Relaxed structures from a DFT study of interstitial O near the interface of Al2O3 on 4H-SiC(0001)

They can include metastable forms and reference structures, such as a clean host or a free molecule. Learned potentials proposed many of the starting structures, and made any amorphous part.

A periodic cell (Al50C75H4O82Si75, charge -2), relaxed in r2SCAN:
286
Lattice="11.0974 0 0 -0.4268 11.0892 0 0.2194 0.2714 24.2736" pbc="T T T"
C 8.146 0.771 0.123
C 4.268 4.43 0.128
C 0.404 8.197 0.184
C 5.572 9.613 0.211
C 0.031 0.078 0.305
C 5.153 1.501 0.316
C 10.289 3.035 0.273
C 7.313 3.712 0.257
C 6.469 6.659 0.252
C 3.422 7.529 0.295
C 8.647 8.905 0.281
C 2.556 10.47 0.277
C 2.169 2.333 0.354
C 1.226 5.22 0.384
C 9.424 5.961 0.442
Si 4.72 6.176 0.735
Si 6.457 0.246 0.801
Si 8.578 2.485 0.819
Si 5.58 3.263 0.811
Si 1.678 7.004 0.82
Si 6.866 8.393 0.809
Si 0.435 1.821 0.911
Si 2.62 4.049 0.938
Si 7.701 5.432 0.909
Si 3.897 9.212 0.904
Si 0.85 9.88 0.87
Si 8.971 10.67 0.856
Si 3.461 1.073 0.954
Si 9.887 7.682 0.975
Si 10.664 4.718 1.062
C 6.446 0.292 2.735
C 5.575 3.264 2.745
C 4.712 6.22 2.702
C 6.887 8.432 2.735
C 3.445 1.058 2.814
C 0.468 1.79 2.803
C 8.576 2.502 2.755
C 2.593 4.023 2.817
C 7.708 5.46 2.804
C 1.733 6.964 2.755
C 9.861 7.695 2.841
C 3.869 9.211 2.792
C 0.891 9.915 2.774
C 9.001 10.661 2.765
C 10.685 4.727 2.899
Si 1.737 0.548 3.413
Si 9.847 1.291 3.407
Si 6.863 2.023 3.365
Si 3.885 2.79 3.414
Si 8.97 4.222 3.44
Si 5.99 4.989 3.379
Si 3.025 5.752 3.392
Si 0.043 6.468 3.446
Si 8.139 7.193 3.407
Si 5.161 7.943 3.352
Si 2.168 8.684 3.399
Si 10.278 9.43 3.411
Si 7.293 10.157 3.38
Si 4.32 10.912 3.408
Si 0.893 3.506 3.45
C 1.744 0.547 5.308
C 9.853 1.293 5.31
C 6.861 2.026 5.283
C 3.881 2.774 5.31
C 0.898 3.504 5.335
C 8.987 4.237 5.331
C 6 4.991 5.289
C 3.026 5.736 5.301
C 0.043 6.466 5.333
C 8.143 7.203 5.306
C 5.159 7.943 5.273
C 2.171 8.68 5.303
C 10.282 9.431 5.306
C 7.293 10.158 5.287
C 4.308 10.906 5.303
Si 6.442 0.301 5.914
Si 3.453 1.046 5.922
Si 0.467 1.777 5.935
Si 8.561 2.515 5.931
Si 5.592 3.267 5.916
Si 2.605 4.008 5.932
Si 10.705 4.736 5.94
Si 7.709 5.479 5.925
Si 4.732 6.224 5.918
Si 1.75 6.957 5.938
Si 9.852 7.702 5.924
Si 6.862 8.435 5.916
Si 3.882 9.175 5.915
Si 0.894 9.91 5.927
Si 8.997 10.656 5.921
C 6.436 0.296 7.803
C 3.455 1.045 7.809
C 0.472 1.775 7.822
C 8.561 2.517 7.823
C 5.599 3.269 7.809
C 2.607 4.003 7.824
C 10.709 4.734 7.827
C 7.723 5.485 7.811
C 4.737 6.223 7.815
C 1.751 6.948 7.827
C 9.855 7.704 7.805
C 6.861 8.435 7.809
C 3.88 9.175 7.816
C 0.899 9.903 7.814
C 8.998 10.656 7.808
Si 8.132 0.786 8.442
Si 5.167 1.541 8.427
Si 2.184 2.276 8.448
Si 10.275 3.001 8.439
Si 4.318 4.496 8.445
Si 9.43 5.984 8.444
Si 0.466 8.175 8.448
Si 8.568 8.93 8.441
Si 2.602 10.412 8.449
Si 10.715 11.131 8.436
Si 7.3 3.775 8.46
Si 1.321 5.223 8.461
Si 6.447 6.709 8.457
Si 3.456 7.45 8.454
Si 5.588 9.662 8.459
C 8.114 0.78 10.336
C 5.169 1.552 10.298
C 10.265 2.986 10.32
C 4.32 4.489 10.344
C 9.449 5.999 10.314
C 6.456 6.705 10.343
C 0.476 8.162 10.34
C 8.568 8.936 10.319
C 10.722 11.116 10.319
C 2.192 2.28 10.361
C 7.312 3.795 10.379
C 1.321 5.205 10.37
C 3.449 7.445 10.354
C 5.58 9.656 10.366
C 2.604 10.422 10.353
Si 0.469 1.761 10.907
Si 8.548 2.501 10.903
Si 5.61 3.265 10.939
Si 10.681 4.726 10.948
Si 0.902 9.88 10.949
Si 8.992 10.654 10.914
Si 6.4 0.297 10.979
Si 3.482 1.062 10.959
Si 2.618 4.003 10.959
Si 7.777 5.542 11.035
Si 4.755 6.221 10.952
Si 1.744 6.922 10.971
Si 9.853 7.72 10.96
Si 6.869 8.423 11.002
Si 3.873 9.167 10.961
H 0.498 1.716 12.38
H 4.724 6.197 12.443
O 10.568 4.665 12.531
O 9.076 10.735 12.546
O 6.185 0.358 12.609
O 3.626 1.143 12.631
O 8.435 2.431 12.56
O 5.59 3.183 12.609
O 2.768 4.014 12.64
O 1.827 6.88 12.63
O 9.757 7.891 12.61
O 6.913 8.293 12.599
O 3.764 9.258 12.611
O 0.89 9.681 12.59
O 7.991 5.715 12.659
Al 4.263 10.835 13.498
Al 3.979 2.876 13.591
Al 8.116 7.426 13.562
Al 9.363 4.104 13.685
Al 2.021 8.488 13.682
Al 10.192 9.429 13.697
Al 9.574 1.042 13.762
Al 6.903 2.348 13.753
Al 2.561 5.42 13.952
O 10.335 2.618 14.141
O 10.509 11.126 14.4
O 7.966 1.023 14.599
O 5.119 1.906 14.632
O 7.736 3.768 14.568
O 8.719 8.899 14.602
O 2.73 10.154 14.59
O 3.935 4.383 14.746
O 2.891 7.084 14.72
O 2.06 1.718 14.83
O 0.495 8.762 14.769
Al 1.124 11.083 14.876
O 1.263 4.567 14.956
Al 0.717 2.82 15.064
O 9.768 5.216 15.067
O 5.188 10.427 15.111
O 7.636 6.803 15.216
Al 7.909 5.117 15.743
Al 6.693 11.181 15.787
Al 0.138 5.507 15.994
Al 3.857 9.616 16.061
Al 8.19 8.385 16.222
Al 4.748 1.407 16.279
Al 4.452 4.408 16.444
Al 2.865 7.171 16.488
O 11.006 2.395 16.638
O 0.995 6.904 16.608
Al 0.408 8.633 16.608
O 0.627 10.694 16.61
O 6.246 4.355 16.732
O 4.557 8.018 16.762
O 2.336 8.892 16.849
O 6.408 1.386 16.879
O 7.419 10.024 16.873
O 3.487 11.124 16.994
O 4.038 2.793 17.145
O 9.755 8.519 17.115
O 8.854 5.035 17.322
O 3.247 5.542 17.266
Al 0.264 0.949 17.578
O 0.342 4.719 17.632
O 7.333 7.486 17.649
Al 6.876 2.93 17.74
Al 10.042 3.57 17.752
Al 1.956 10.461 17.861
O 8.568 2.582 18.015
Al 5.661 7.824 18.16
O 1.877 1.108 18.367
Al 1.873 5.18 18.439
Al 8.502 6.384 18.406
Al 3.288 2.142 18.614
O 0.6 9.028 18.625
O 9.711 11.24 18.557
Al 7.175 10.303 18.666
O 5.564 9.534 18.815
Al 9.913 8.959 18.951
O 10.616 2.647 19.25
O 2.351 3.562 19.201
Al 9.15 1.448 19.384
O 6.213 3.391 19.353
O 5.427 6.582 19.372
O 9.763 7.145 19.372
O 2.708 10.021 19.36
O 7.457 0.763 19.505
O 4.615 1.193 19.453
O 8.231 9.274 19.596
O 1.669 6.438 19.691
Al 4.341 10.472 19.678
O 7.993 5.473 19.799
Al 1.83 8.382 19.82
Al 0.994 2.859 20.131
Al 6.266 5.085 20.095
Al 5.767 2.136 20.549
O 3.444 8.127 20.549
O 4.666 4.879 20.873
Al 9.329 6.232 20.926
O 1.454 1.362 21.03
Al 4.326 6.698 20.955
O 10.214 9.686 21.009
O 9.568 1.147 21.219
O 0.695 4.182 21.218
Al 8.488 9.188 21.41
O 4.517 10.32 21.433
Al 11.106 0.278 21.503
Al 1.338 5.899 21.512
O 1.385 8.991 21.513
O 4.312 2.443 21.663
O 10.902 6.884 21.708
O 8.28 7.429 21.727
O 7.137 2.307 21.826
O 5.667 7.765 21.845
O 6.751 5.176 21.94
O 9.314 4.595 22.005
Al 3.033 9.339 21.975
O 7.194 10.296 21.974
O 3.002 5.916 22.071
Al 2.876 1.471 22.187
Al 8.172 0.89 22.36
Al 3.915 4.304 22.4
Al -0.06 8.547 22.485
Al 5.66 9.467 22.515
Al 7.733 3.906 22.566
Al 6.888 6.789 22.589
Al 10.847 4.079 22.756
O 2.708 10.969 23.033
O 9.333 9.195 23.143
O 0.392 0.409 23.154
O 2.431 2.882 23.158
O 3.693 8.358 23.226
O 0.954 5.3 23.299
H 5.326 1.776 23.497
H 9.711 6.253 23.629

A periodic cell (Al50C75H4O82Si75, charge -2), relaxed in r2SCAN:
286
Lattice="11.0974 0 0 -0.4268 11.0892 0 0.2194 0.2714 24.2736" pbc="T T T"
C 8.174 0.831 0.13
C 10.341 3.154 0.24
C 7.326 3.785 0.223
C 4.294 4.511 0.164
C 6.464 6.723 0.162
C 0.424 8.25 0.197
C 5.582 9.69 0.22
C 0.022 0.193 0.281
C 5.183 1.583 0.337
C 3.446 7.619 0.33
C 8.665 8.971 0.265
C 2.606 10.578 0.316
C 2.231 2.418 0.364
C 1.299 5.315 0.375
C 9.455 6.04 0.419
Si 4.741 6.261 0.745
Si 6.487 0.317 0.805
Si 8.621 2.564 0.784
Si 5.615 3.334 0.837
Si 1.7 7.093 0.846
Si 6.879 8.465 0.773
Si 0.862 9.976 0.806
Si 0.47 1.916 0.882
Si 7.721 5.511 0.857
Si 3.921 9.303 0.94
Si 8.993 10.741 0.875
Si 3.496 1.158 1.001
Si 2.648 4.133 0.98
Si 10.709 4.809 1.046
Si 9.91 7.757 0.976
C 6.469 0.363 2.739
C 8.606 2.578 2.728
C 4.736 6.295 2.701
C 6.903 8.493 2.713
C 0.905 10.001 2.74
C 3.475 1.139 2.846
C 0.499 1.876 2.785
C 5.604 3.337 2.754
C 2.621 4.097 2.84
C 7.728 5.537 2.766
C 1.758 7.042 2.768
C 9.88 7.768 2.838
C 3.892 9.289 2.816
C 9.015 10.724 2.774
C 10.721 4.811 2.882
Si 1.756 0.624 3.407
Si 9.874 1.363 3.39
Si 6.895 2.091 3.36
Si 3.913 2.864 3.435
Si 8.996 4.299 3.413
Si 6.019 5.064 3.375
Si 3.048 5.83 3.404
Si 0.065 6.547 3.449
Si 8.158 7.264 3.394
Si 5.182 8.017 3.357
Si 2.183 8.77 3.397
Si 10.301 9.504 3.404
Si 7.31 10.22 3.377
Si 4.346 10.987 3.426
Si 0.915 3.581 3.454
C 1.761 0.614 5.304
C 9.873 1.36 5.296
C 6.885 2.093 5.276
C 3.903 2.845 5.322
C 0.915 3.572 5.335
C 9.008 4.306 5.309
C 6.022 5.06 5.283
C 3.045 5.806 5.306
C 0.061 6.533 5.331
C 8.16 7.268 5.295
C 5.178 8.008 5.274
C 2.185 8.752 5.302
C 10.302 9.497 5.3
C 7.309 10.219 5.283
C 4.329 10.975 5.313
Si 6.464 0.367 5.912
Si 3.47 1.111 5.924
Si 0.483 1.842 5.932
Si 8.583 2.583 5.92
Si 5.615 3.333 5.915
Si 2.622 4.077 5.936
Si 10.721 4.803 5.936
Si 7.73 5.545 5.918
Si 4.752 6.291 5.919
Si 1.766 7.028 5.94
Si 9.868 7.768 5.92
Si 6.88 8.498 5.913
Si 3.899 9.242 5.916
Si 0.909 9.978 5.928
Si 9.016 10.721 5.913
C 6.455 0.358 7.796
C 3.468 1.103 7.808
C 0.486 1.832 7.819
C 8.579 2.578 7.812
C 5.616 3.329 7.806
C 2.62 4.063 7.825
C 10.721 4.794 7.822
C 7.738 5.544 7.804
C 4.751 6.282 7.811
C 1.763 7.01 7.829
C 9.867 7.763 7.801
C 6.877 8.494 7.802
C 3.895 9.235 7.815
C 0.912 9.964 7.814
C 9.015 10.715 7.803
Si 11.156 0.099 8.441
Si 8.15 0.846 8.434
Si 5.182 1.598 8.42
Si 2.197 2.333 8.445
Si 10.29 3.058 8.434
Si 4.332 4.555 8.442
Si 9.443 6.042 8.444
Si 6.46 6.768 8.45
Si 0.475 8.237 8.45
Si 8.582 8.987 8.437
Si 7.317 3.833 8.454
Si 1.331 5.282 8.461
Si 3.47 7.51 8.455
Si 5.606 9.724 8.451
Si 2.613 10.468 8.45
C 8.132 0.832 10.326
C 5.179 1.602 10.29
C 10.278 3.035 10.312
C 4.33 4.541 10.339
C 9.455 6.047 10.318
C 6.462 6.758 10.33
C 0.476 8.217 10.34
C 8.575 8.984 10.314
C 10.734 11.165 10.329
C 2.203 2.329 10.352
C 7.323 3.843 10.371
C 1.325 5.255 10.369
C 3.459 7.502 10.352
C 5.601 9.717 10.352
C 2.612 10.47 10.353
Si 3.49 1.106 10.948
Si 0.481 1.812 10.906
Si 8.564 2.549 10.896
Si 5.622 3.314 10.927
Si 2.626 4.051 10.947
Si 4.763 6.276 10.95
Si 9.002 10.697 10.911
Si 6.419 0.356 10.97
Si 10.682 4.771 10.954
Si 7.775 5.591 11.028
Si 1.747 6.979 10.959
Si 9.854 7.767 10.966
Si 6.875 8.473 10.996
Si 3.898 9.226 10.954
Si 0.914 9.924 10.975
H 0.517 1.772 12.38
H 4.738 6.247 12.439
O 10.539 4.671 12.534
O 9.057 10.744 12.545
O 6.218 0.452 12.61
O 3.632 1.179 12.623
O 8.449 2.46 12.552
O 5.603 3.209 12.596
O 2.776 4.03 12.625
O 1.791 6.929 12.606
O 9.728 7.915 12.617
O 6.898 8.333 12.592
O 3.853 9.334 12.589
O 0.908 9.71 12.615
O 7.945 5.756 12.65
Al 4.275 10.873 13.487
Al 4.02 2.881 13.553
Al 8.055 7.418 13.574
Al 6.895 2.3 13.718
Al 9.358 4.046 13.685
Al 1.945 8.434 13.719
Al 10.107 9.395 13.739
Al 9.569 1.011 13.78
Al 2.548 5.346 13.982
O 10.337 2.577 14.147
O 10.455 11.069 14.44
O 7.964 1.001 14.599
O 5.11 1.884 14.62
O 7.722 3.728 14.557
O 8.635 8.87 14.637
O 2.707 10.067 14.595
O 3.93 4.32 14.732
O 2.826 7.003 14.711
O 0.429 8.712 14.777
O 2.018 1.601 14.873
O 1.245 4.478 14.948
Al 1.085 10.973 14.877
Al 0.706 2.729 15.097
O 9.737 5.178 15.059
O 5.148 10.476 15.118
O 7.59 6.761 15.229
Al 7.895 5.076 15.733
Al 6.699 11.144 15.779
Al 0.117 5.441 15.965
Al 3.849 9.539 16.038
Al 4.737 1.289 16.25
Al 8.085 8.317 16.27
Al 4.443 4.292 16.424
Al 2.895 7.101 16.489
O 0.979 6.824 16.596
O 4.598 7.948 16.582
Al 0.344 8.535 16.631
O 0.601 10.581 16.611
O 10.967 2.29 16.654
O 6.227 4.272 16.718
O 6.397 1.325 16.881
O 2.336 8.805 16.851
O 7.374 9.984 16.881
O 3.487 11.023 17.047
O 4.025 2.677 17.134
O 9.675 8.41 17.136
O 3.239 5.419 17.198
O 8.803 4.975 17.329
Al 0.255 0.838 17.561
O 0.31 4.609 17.563
Al 6.885 2.871 17.687
O 7.187 7.397 17.716
Al 10.02 3.487 17.775
Al 1.923 10.336 17.879
O 8.556 2.489 18.053
Al 5.392 7.686 18.22
Al 1.857 5.025 18.339
O 1.857 0.975 18.376
Al 8.501 6.38 18.394
O 9.69 11.141 18.529
Al 3.253 2.028 18.601
O 0.595 8.9 18.573
Al 7.072 10.254 18.657
O 5.491 9.495 18.797
O 3.711 7.6 19.043
Al 9.891 8.962 19.014
O 2.336 3.461 19.169
O 10.614 2.599 19.295
O 6.209 3.34 19.335
Al 9.193 1.344 19.424
O 9.729 7.154 19.387
Al 2.027 8.085 19.447
O 2.627 9.876 19.435
O 4.577 1.125 19.511
O 1.563 6.254 19.544
O 5.538 6.252 19.503
O 7.354 0.757 19.553
O 8.137 9.26 19.579
Al 4.25 10.409 19.633
O 8.185 5.342 19.817
Al 6.524 4.952 20.012
Al 0.986 2.857 20.2
Al 5.995 1.948 20.44
Al 4.21 6.908 20.655
Al 9.405 6.266 20.935
O 10.143 9.493 20.905
O 1.586 1.407 21.079
O 9.651 0.91 21.151
O 0.721 4.247 21.212
O 2.495 7.803 21.227
Al 1.559 6.017 21.393
Al 8.406 9.151 21.375
O 4.329 10.124 21.367
O 3.455 5.442 21.472
O 4.513 2.581 21.602
Al -0.183 11.151 21.564
O 10.981 6.914 21.711
O 8.173 7.359 21.69
O 5.494 7.754 21.716
O 7.295 2.276 21.786
O 6.455 5.009 21.834
O 1.076 9.865 21.998
O 7.11 10.26 21.989
Al 3.059 1.546 22.125
O 9.29 4.698 22.067
Al 2.761 9.442 22.098
Al 8.31 0.82 22.37
Al 7.723 3.901 22.537
Al 6.715 6.74 22.463
Al -0.097 8.571 22.481
Al 5.506 9.45 22.54
Al 4.029 4.148 22.552
Al 10.915 4.271 22.739
O 9.316 9.199 23.112
O 2.926 11.166 23.112
O 11.131 0.712 23.168
O 2.659 2.925 23.17
O 1.253 5.38 23.218
O 3.744 8.557 23.289
H 5.369 1.839 23.518
H 9.737 6.355 23.606

A periodic cell (Al50C75H4O82Si75, charge -2), relaxed in r2SCAN:
286
Lattice="11.0974 0 0 -0.4268 11.0892 0 0.2194 0.2714 24.2736" pbc="T T T"
C 8.197 0.797 0.118
C 10.326 3.093 0.22
C 7.32 3.742 0.207
C 4.298 4.444 0.174
C 6.493 6.667 0.204
C 8.704 8.914 0.219
C 0.07 0.109 0.274
C 5.191 1.52 0.336
C 3.527 7.564 0.325
C 0.436 8.251 0.285
C 5.636 9.665 0.257
C 2.6 10.485 0.339
C 2.235 2.343 0.368
C 1.304 5.232 0.36
C 9.471 5.99 0.422
Si 6.519 0.278 0.818
Si 8.621 2.519 0.775
Si 5.618 3.275 0.841
Si 4.771 6.192 0.767
Si 1.744 7.038 0.75
Si 6.918 8.421 0.775
Si 9.02 10.683 0.831
Si 0.469 1.854 0.858
Si 7.741 5.455 0.876
Si 3.963 9.251 0.944
Si 0.879 9.927 0.908
Si 3.503 1.083 1
Si 2.653 4.064 0.988
Si 10.717 4.747 1.035
Si 9.919 7.719 0.988
C 6.489 0.318 2.749
C 8.614 2.53 2.726
C 4.757 6.232 2.714
C 1.786 6.978 2.729
C 6.928 8.44 2.718
C 3.489 1.073 2.848
C 0.507 1.815 2.772
C 5.617 3.279 2.758
C 2.635 4.032 2.845
C 7.745 5.478 2.779
C 9.89 7.713 2.848
C 3.912 9.232 2.82
C 0.921 9.945 2.801
C 9.036 10.67 2.75
C 10.733 4.753 2.875
Si 1.769 0.573 3.422
Si 9.884 1.309 3.379
Si 6.91 2.041 3.369
Si 3.927 2.803 3.436
Si 0.925 3.522 3.447
Si 9.012 4.244 3.417
Si 6.034 5.004 3.384
Si 3.061 5.773 3.397
Si 0.091 6.492 3.429
Si 8.175 7.208 3.403
Si 5.203 7.961 3.357
Si 2.204 8.7 3.398
Si 10.31 9.449 3.416
Si 7.332 10.169 3.372
Si 4.364 10.931 3.43
C 1.772 0.569 5.315
C 9.883 1.31 5.292
C 6.897 2.045 5.284
C 3.916 2.791 5.325
C 0.925 3.519 5.332
C 9.021 4.256 5.314
C 6.035 5.006 5.29
C 3.058 5.753 5.304
C 0.077 6.483 5.322
C 8.171 7.215 5.302
C 5.192 7.957 5.276
C 2.2 8.695 5.305
C 10.309 9.447 5.309
C 7.323 10.17 5.282
C 4.341 10.923 5.318
Si 6.475 0.317 5.914
Si 3.482 1.062 5.93
Si 0.492 1.794 5.934
Si 8.595 2.534 5.922
Si 5.626 3.283 5.921
Si 2.633 4.025 5.934
Si 10.735 4.754 5.933
Si 7.742 5.494 5.921
Si 4.763 6.24 5.92
Si 1.779 6.974 5.938
Si 9.882 7.716 5.918
Si 6.893 8.449 5.914
Si 3.911 9.189 5.918
Si 0.921 9.927 5.927
Si 9.025 10.673 5.915
C 6.461 0.312 7.801
C 3.476 1.059 7.815
C 0.493 1.79 7.822
C 8.586 2.533 7.816
C 5.623 3.284 7.812
C 2.628 4.017 7.825
C 10.731 4.749 7.823
C 7.748 5.497 7.808
C 4.76 6.236 7.815
C 1.773 6.963 7.828
C 9.878 7.717 7.8
C 6.885 8.448 7.806
C 3.903 9.188 7.819
C 0.921 9.917 7.816
C 9.021 10.673 7.804
Si 8.155 0.803 8.435
Si 5.189 1.554 8.427
Si 2.204 2.291 8.45
Si 10.296 3.016 8.438
Si 4.338 4.51 8.445
Si 9.452 5.999 8.442
Si 0.486 8.19 8.448
Si 8.591 8.943 8.434
Si 10.736 11.145 8.437
Si 7.323 3.789 8.458
Si 1.342 5.238 8.46
Si 6.47 6.721 8.452
Si 3.478 7.463 8.456
Si 5.612 9.678 8.454
Si 2.622 10.425 8.452
C 8.129 0.794 10.327
C 5.183 1.564 10.298
C 10.279 2.999 10.32
C 4.333 4.502 10.345
C 9.463 6.011 10.314
C 6.472 6.713 10.337
C 0.487 8.173 10.341
C 8.581 8.947 10.311
C 10.735 11.127 10.324
C 2.206 2.294 10.361
C 7.325 3.805 10.376
C 1.335 5.218 10.368
C 3.464 7.457 10.356
C 5.6 9.673 10.357
C 2.616 10.433 10.357
Si 0.483 1.773 10.908
Si 8.56 2.511 10.899
Si 5.621 3.277 10.937
Si 10.695 4.739 10.947
Si 9.001 10.665 10.906
Si 6.417 0.312 10.976
Si 3.495 1.073 10.958
Si 2.629 4.017 10.959
Si 7.79 5.549 11.029
Si 4.771 6.234 10.953
Si 1.756 6.936 10.97
Si 9.861 7.732 10.961
Si 6.88 8.434 10.99
Si 3.895 9.181 10.956
Si 0.914 9.888 10.957
H 0.511 1.73 12.381
H 4.744 6.208 12.443
O 10.576 4.675 12.53
O 9.047 10.736 12.539
O 6.198 0.389 12.608
O 3.634 1.155 12.633
O 8.429 2.433 12.557
O 5.59 3.198 12.608
O 2.767 4.026 12.643
O 1.811 6.888 12.63
O 9.737 7.901 12.613
O 6.906 8.29 12.586
O 3.816 9.277 12.595
O 0.883 9.676 12.596
O 7.999 5.705 12.659
Al 4.263 10.827 13.473
Al 3.983 2.888 13.589
Al 8.098 7.424 13.555
Al 9.551 1.054 13.747
Al 6.889 2.339 13.747
Al 9.349 4.118 13.668
Al 1.934 8.469 13.713
Al 10.134 9.435 13.707
Al 2.529 5.409 13.968
O 10.316 2.627 14.124
O 10.482 11.132 14.373
O 7.953 1.016 14.606
O 5.125 1.925 14.638
O 7.723 3.761 14.574
O 8.653 8.912 14.608
O 2.683 10.128 14.556
O 2.834 7.069 14.735
O 2.032 1.723 14.824
O 3.912 4.38 14.762
O 0.411 8.735 14.778
Al 1.092 11.094 14.858
O 1.234 4.56 14.981
O 9.747 5.235 15.047
Al 0.685 2.816 15.065
O 5.165 10.404 15.08
O 7.595 6.797 15.207
Al 7.915 5.117 15.729
Al 6.666 11.154 15.769
Al 0.099 5.487 16.026
Al 3.816 9.594 16.02
Al 8.1 8.363 16.216
Al 4.74 1.418 16.274
Al 4.417 4.403 16.461
Al 2.791 7.161 16.502
O 10.939 2.4 16.625
O 0.937 6.894 16.63
Al 0.32 8.617 16.631
O 0.556 10.716 16.578
O 6.225 4.36 16.765
O 4.496 7.983 16.784
O 2.28 8.896 16.79
O 6.408 1.378 16.882
O 7.303 9.974 16.889
O 3.459 11.127 16.913
O 9.646 8.43 17.126
O 4.038 2.784 17.169
O 8.873 5.027 17.302
O 3.212 5.535 17.288
Al 0.208 0.97 17.606
Al 6.862 2.927 17.729
O 0.329 4.707 17.684
O 7.235 7.386 17.655
Al 1.928 10.494 17.749
Al 10.043 3.544 17.798
O 8.537 2.615 18.162
Al 5.593 7.764 18.17
O 1.861 1.108 18.318
Al 8.571 6.431 18.346
Al 1.856 5.178 18.502
O 9.595 11.185 18.47
Al 3.278 2.113 18.636
O 0.508 9.038 18.555
Al 7.053 10.274 18.688
O 5.467 9.451 18.863
Al 9.82 9.027 18.994
O 10.7 2.519 19.212
O 2.377 3.553 19.238
O 2.656 9.995 19.218
Al 9.173 1.377 19.446
O 6.122 3.394 19.359
O 5.291 6.414 19.433
O 9.763 7.164 19.385
O 4.585 1.123 19.457
O 7.349 0.771 19.552
O 8.06 9.188 19.567
O 8.034 5.464 19.734
O 1.708 6.509 19.702
Al 1.733 8.51 19.785
Al 4.234 10.371 19.754
Al 6.384 5.056 19.949
Al 1.025 2.818 20.193
Al 5.935 1.938 20.452
O 3.371 8.263 20.576
O 10.061 9.62 20.777
Al 9.338 6.224 20.899
Al 4.352 6.903 20.931
O 1.613 1.333 21.03
O 9.678 1.016 21.183
O 0.681 4.212 21.174
Al 8.465 9.112 21.407
O 1.193 9.561 21.402
O 4.469 10.399 21.484
Al -0.166 11.057 21.472
O 4.48 2.514 21.597
O 3.506 5.444 21.555
Al 1.526 5.988 21.569
O 10.835 6.718 21.746
O 8.207 7.33 21.704
O 7.237 2.251 21.784
O 6.41 5.054 21.783
O 5.676 7.795 21.757
O 9.205 4.6 21.976
O 7.206 10.257 22.015
Al 3.062 1.37 22.128
Al 2.802 9.139 22.143
Al 8.31 0.831 22.356
O 1.901 7.519 22.43
Al 7.644 3.874 22.502
Al 6.805 6.729 22.535
Al 3.995 4.053 22.578
Al 0.212 8.281 22.577
Al 5.59 9.516 22.568
Al 10.831 4.21 22.694
O 0.324 0.447 23.127
O 9.421 9.1 23.081
O 2.708 10.924 23.116
O 2.696 2.776 23.178
O 1.251 5.138 23.242
O 3.979 8.517 23.295
H 5.388 1.77 23.515
H 9.731 6.313 23.606
